Calculated properties

compound & system & functional & remark & result \\
\hline
SiH$_3$Cl* → SiH$_2$Cl* + H* on C49 TiSi$_2$(021) (Si-terminated, a < c < b setting) & - & harmonic transition-state theory on optB88-vdW//rev-vdW-DF2 & the same calculation in rev-vdW-DF2 missed its lab check on barriers; the saddle has no imaginary mode on a rigid slab & log10 of the forward rate constant in s⁻¹ (200 °C) 10.8; log10 of the forward rate constant in s⁻¹ (300 °C) 11.1; log10 of the forward rate constant in s⁻¹ (400 °C) 11.3; log10 of the backward rate constant in s⁻¹ (300 °C, per site at unit coverages) 3.2; log10 of the reaction probability per collision from the gas (300 °C) -1.7 \\
SiClF$_3$(ads) → SiClF$_2$(ads) + F(ads) on Si-terminated tetragonal MoSi$_2$(112) & - & harmonic transition-state theory on RPBE//rev-vdW-DF2 & only an estimate, as no saddle converged; the reactant is unbound in this method, so this means little & log10 of the forward rate constant in s⁻¹ (200 °C) 1.0; log10 of the forward rate constant in s⁻¹ (300 °C) 2.9; log10 of the forward rate constant in s⁻¹ (400 °C) 4.2 \\
NH$_2$* → NH* + H* step on an Ir(211) surface pre-dosed with 9.1 NH per nm² & supercell area of 1.09 nm² & harmonic transition-state theory on optB88-vdW//rev-vdW-DF2 & the same calculation in rev-vdW-DF2 missed its lab check on clean surfaces' barriers; the layer rearranges into a higher form than its reference, and a lower one may exist & log10 of the forward rate constant in s⁻¹ (200 °C) 2.4; log10 of the forward rate constant in s⁻¹ (300 °C) 4.2; log10 of the forward rate constant in s⁻¹ (400 °C) 5.5; log10 of the backward rate constant in s⁻¹ (300 °C, per site at unit coverages) 9.2 \\
reaction RuCp2* → Ru(Cp)* + (Cp)* on Ru(0001) precovered with 1.9 (Cp) per nm² & supercell area of 1.59 nm² & harmonic transition-state theory on optB88-vdW//rev-vdW-DF2 & the same calculation in rev-vdW-DF2 missed its lab check on clean surfaces' barriers; DFT didn't follow the whole path; may be too fast, as any rise to the separated fragments isn't counted & log10 of the forward rate constant in s⁻¹ (200 °C) -2.4; log10 of the forward rate constant in s⁻¹ (300 °C) 0.2; log10 of the forward rate constant in s⁻¹ (400 °C) 2.0; log10 of the reaction probability per collision from the gas (300 °C, if the layer doesn't block it) -9.5 \\
the reaction Al(C2H5)2Cl* → Al(C2H5)Cl* + C2H5* on Al-terminated Al3Ta(110) & - & harmonic transition-state theory on RPBE//rev-vdW-DF2 & no saddle was found on the path & log10 of the forward rate constant in s⁻¹ (200 °C) 12.6; log10 of the forward rate constant in s⁻¹ (300 °C) 12.7; log10 of the forward rate constant in s⁻¹ (400 °C) 12.9; log10 of the backward rate constant in s⁻¹ (300 °C, per site at unit coverages) 11.7; log10 of the reaction probability per collision from the gas (300 °C) -1.5 \\
dissociation of adsorbed CH$_3$NCCH into adsorbed CH$_3$N and CHC on the Al-terminated RuAl(100) surface & - & harmonic transition-state theory on rev-vdW-DF2 & this method missed its lab check on barriers & log10 of the forward rate constant in s⁻¹ (200 °C) 1.3; log10 of the forward rate constant in s⁻¹ (300 °C) 3.5; log10 of the forward rate constant in s⁻¹ (400 °C) 5.0; log10 of the backward rate constant in s⁻¹ (300 °C, per site at unit coverages) 8.0 \\
amidinate ligand loss from Al(N(CH$_3$)$_2$)2(Me-amd)* to give Al(N(CH$_3$)$_2$)2* and Me-amd* on Al/Co-terminated CoAl(110) & Me-amd: N,N'-dimethylacetamidinate & harmonic transition-state theory on r2SCAN+rVV10//rev-vdW-DF2 & the same calculation in rev-vdW-DF2 missed its lab check on barriers; the program warned about an electronic state; the slab's lower magnetic state isn't used & log10 of the forward rate constant in s⁻¹ (200 °C) 10.8; log10 of the forward rate constant in s⁻¹ (300 °C) 11.1; log10 of the forward rate constant in s⁻¹ (400 °C) 11.4; log10 of the backward rate constant in s⁻¹ (300 °C, per site at unit coverages) 5.9; log10 of the reaction probability per collision from the gas (300 °C) 0.0 \\
bond scission of adsorbed CHCOH that gives CCOH* and H* on rhodium (211) & - & harmonic transition-state theory on RPBE//rev-vdW-DF2 & - & log10 of the forward rate constant in s⁻¹ (200 °C) 11.4; log10 of the forward rate constant in s⁻¹ (300 °C) 11.8; log10 of the forward rate constant in s⁻¹ (400 °C) 12.0; log10 of the backward rate constant in s⁻¹ (300 °C, per site at unit coverages) 7.9; log10 of the reaction probability per collision from the gas (300 °C) 0.0 \\
SiF(ads) → F(ads) + Si(ads) on NiSi(111) (Ni/Si termination) & - & harmonic transition-state theory on RPBE//rev-vdW-DF2 & the surface itself rearranges; only an estimate, as no saddle converged & log10 of the forward rate constant in s⁻¹ (200 °C) 2.1; log10 of the forward rate constant in s⁻¹ (300 °C) 3.9; log10 of the forward rate constant in s⁻¹ (400 °C) 5.2; log10 of the backward rate constant in s⁻¹ (300 °C, per site at unit coverages) 0.7 \\
surface reaction CHCHC(O)CCHC(ads) + O(ads) → CCHC(O)CCHC(ads) + OH(ads) on Mo(110) & - & harmonic transition-state theory on rev-vdW-DF2 & this method missed its lab check on barriers & log10 of the forward rate constant in s⁻¹ (200 °C, per site at unit coverages) -2.2; log10 of the forward rate constant in s⁻¹ (300 °C, per site at unit coverages) 0.5; log10 of the forward rate constant in s⁻¹ (400 °C, per site at unit coverages) 2.4; log10 of the backward rate constant in s⁻¹ (300 °C, per site at unit coverages) 8.7 \\
surface reaction CH$_3$CHCH_ads → CH$_3$CCH_ads + H_ads on CoSi(100), Co/Si termination & - & harmonic transition-state theory on rev-vdW-DF2 & this method missed its lab check on barriers; a much lower path may exist & log10 of the forward rate constant in s⁻¹ (200 °C) 0.1; log10 of the forward rate constant in s⁻¹ (300 °C) 2.4; log10 of the forward rate constant in s⁻¹ (400 °C) 4.0; log10 of the backward rate constant in s⁻¹ (300 °C, per site at unit coverages) 8.1 \\
reaction AlH(dmap)* → Al(dmap)* + H* on Al/Ni-terminated NiAl(110) & dmap: 1-dimethylamino-2-propoxide & harmonic transition-state theory on r2SCAN+rVV10//rev-vdW-DF2 & the same calculation in rev-vdW-DF2 missed its lab check on barriers & log10 of the forward rate constant in s⁻¹ (200 °C) 13.0; log10 of the forward rate constant in s⁻¹ (300 °C) 13.1; log10 of the forward rate constant in s⁻¹ (400 °C) 13.1; log10 of the backward rate constant in s⁻¹ (300 °C, per site at unit coverages) 10.9 \\
the reaction CH2C(O)CHN(CH2)CH2O* → CH2N(CH2)CHC(CH2)O* + O* on Cu(111) & - & harmonic transition-state theory on optB88-vdW//rev-vdW-DF2 & the same calculation in rev-vdW-DF2 missed its lab check on barriers & log10 of the forward rate constant in s⁻¹ (200 °C) 6.4; log10 of the forward rate constant in s⁻¹ (300 °C) 7.5; log10 of the forward rate constant in s⁻¹ (400 °C) 8.3; log10 of the backward rate constant in s⁻¹ (300 °C, per site at unit coverages) 11.6 \\
fragmentation Ta(NH)I$_5$(a) → TaI$_5$(a) + NH(a) on (10-11)-oriented ε-TaN with nitrogen termination & - & harmonic transition-state theory on RPBE//rev-vdW-DF2 & a pose with a barely broken bond is lower; the path may rise further; the barrier may be far too high, as the path may not begin at the reactant's lowest pose; only an estimate, as no saddle converged; a reactant or product has no intact minimum & log10 of the forward rate constant in s⁻¹ (200 °C) 12.9; log10 of the forward rate constant in s⁻¹ (300 °C) 12.9; log10 of the forward rate constant in s⁻¹ (400 °C) 13.0 \\
reaction AlH2(acac)* → AlH(acac)* + H* on Al/Ir-terminated IrAl(110) & acac: acetylacetonate & harmonic transition-state theory on RPBE//rev-vdW-DF2 & a bond is so stretched that an adsorbate may be little more than its pieces & log10 of the forward rate constant in s⁻¹ (200 °C) 11.5; log10 of the forward rate constant in s⁻¹ (300 °C) 11.8; log10 of the forward rate constant in s⁻¹ (400 °C) 12.0; log10 of the backward rate constant in s⁻¹ (300 °C, per site at unit coverages) 9.7 \\
reaction SiN* → N* + Si* on Ru/Si-terminated CsCl-type RuSi(110) & - & harmonic transition-state theory on rev-vdW-DF2 & this method missed its lab check on barriers; the saddle has no imaginary mode on a rigid slab & log10 of the forward rate constant in s⁻¹ (200 °C) 0.1; log10 of the forward rate constant in s⁻¹ (300 °C) 2.3; log10 of the forward rate constant in s⁻¹ (400 °C) 3.9; log10 of the backward rate constant in s⁻¹ (300 °C, per site at unit coverages) 8.2 \\
dissociation of adsorbed CH$_2$NH$_2$ into adsorbed CH$_2$NH and an adsorbed H atom on Si-terminated MnP-type RhSi(011) (axes b < a < c) & - & harmonic transition-state theory on optB88-vdW//rev-vdW-DF2 & the same calculation in rev-vdW-DF2 missed its lab check on barriers & log10 of the forward rate constant in s⁻¹ (200 °C) 4.6; log10 of the forward rate constant in s⁻¹ (300 °C) 6.0; log10 of the forward rate constant in s⁻¹ (400 °C) 7.0; log10 of the backward rate constant in s⁻¹ (300 °C, per site at unit coverages) 6.4 \\
the reaction Ir(EtCp)* → Ir(cyclo[C(CHCH3)CHCHCHCH])* + H* on Si-terminated IrSi(011) (axes b < a < c) & - & harmonic transition-state theory on RPBE//rev-vdW-DF2 & the barrier may be too low, as DFT didn't follow the whole path & log10 of the forward rate constant in s⁻¹ (200 °C) 2.1; log10 of the forward rate constant in s⁻¹ (300 °C) 4.0; log10 of the forward rate constant in s⁻¹ (400 °C) 5.3; log10 of the backward rate constant in s⁻¹ (300 °C, per site at unit coverages) 5.6 \\
Mo–H bond scission of MoH* to Mo* + H* over the Si termination of Mo$_3$Si(110) & - & harmonic transition-state theory on rev-vdW-DF2 & this method missed its lab check on barriers & log10 of the forward rate constant in s⁻¹ (200 °C) 8.4; log10 of the forward rate constant in s⁻¹ (300 °C) 9.3; log10 of the forward rate constant in s⁻¹ (400 °C) 9.9; log10 of the backward rate constant in s⁻¹ (300 °C, per site at unit coverages) 11.9 \\
reaction chain-C6* → CCCCC* + C* on Si-terminated tetragonal WSi2(112) & chain-C6: a chain of bare carbon atoms & harmonic transition-state theory on optB88-vdW//rev-vdW-DF2 & the same calculation in rev-vdW-DF2 missed its lab check on barriers; the surface itself rearranges; only an estimate, as no saddle converged & log10 of the forward rate constant in s⁻¹ (200 °C) -4.6; log10 of the forward rate constant in s⁻¹ (300 °C) -1.4; log10 of the forward rate constant in s⁻¹ (400 °C) 0.9; log10 of the backward rate constant in s⁻¹ (300 °C, per site at unit coverages) 3.7 \\
reaction Al(Me-amd)(C2H5)2* → Al(Me-amd)(C2H5)* + C2H5* on Al-terminated θ-CuAl2(001) & Me-amd: N,N'-dimethylacetamidinate & harmonic transition-state theory on rev-vdW-DF2 & this method missed its lab check on barriers; the saddle has no imaginary mode on a rigid slab & log10 of the forward rate constant in s⁻¹ (200 °C) 5.3; log10 of the forward rate constant in s⁻¹ (300 °C) 6.3; log10 of the forward rate constant in s⁻¹ (400 °C) 7.1; log10 of the backward rate constant in s⁻¹ (300 °C, per site at unit coverages) 4.1; log10 of the reaction probability per collision from the gas (300 °C) -0.4 \\
elementary step CHNH$_2$* → CHNH* + H* on the Al-terminated (110) surface of γ-TiAl & - & harmonic transition-state theory on RPBE//rev-vdW-DF2 & - & log10 of the forward rate constant in s⁻¹ (200 °C) 3.2; log10 of the forward rate constant in s⁻¹ (300 °C) 4.9; log10 of the forward rate constant in s⁻¹ (400 °C) 6.1; log10 of the backward rate constant in s⁻¹ (300 °C, per site at unit coverages) 0.3 \\
surface reaction CH$_3$CHCH_ads → CH$_3$CCH_ads + H_ads on CoSi$_2$(110), Co/Si termination & - & harmonic transition-state theory on r2SCAN+rVV10//rev-vdW-DF2 & the same calculation in rev-vdW-DF2 missed its lab check on barriers & log10 of the forward rate constant in s⁻¹ (200 °C) 6.5; log10 of the forward rate constant in s⁻¹ (300 °C) 7.5; log10 of the forward rate constant in s⁻¹ (400 °C) 8.3; log10 of the backward rate constant in s⁻¹ (300 °C, per site at unit coverages) 6.2 \\
surface reaction Hf(NH)Br$_2$_ads → Hf(NH)Br_ads + Br_ads on HfN(100), Hf/N termination & - & harmonic transition-state theory on rev-vdW-DF2 & this method missed its lab check on barriers; the program warned about an electronic state & log10 of the forward rate constant in s⁻¹ (200 °C) 8.0; log10 of the forward rate constant in s⁻¹ (300 °C) 8.7; log10 of the forward rate constant in s⁻¹ (400 °C) 9.3; log10 of the backward rate constant in s⁻¹ (300 °C, per site at unit coverages) 8.4 \\